Calculated properties

According to RPBE ΔSCF on r2SCAN+rVV10 geometries, an O atom (bonded to C, and to Si of the surface; O-C 1.39 Å, O-surface Si 1.75 Å) of intact adsorbed W(CO)6 on bare CoSi2(111), ending in a Si-Co-Si trilayer (coverage 0.91 per nm²) (remark: its lab check passed, but had no case like this; partly dissociated, with a bond stretched by over 18%; at best metastable, as a reacted form is lower) has a core-level O 1s binding energy (from the Fermi level, calibrated to one measured line) of 530.95 eV.